Computed values

AlLu₃O₆ (#148), (213̄1) surface plane / r2SCAN / ionization potential: 5.4 eV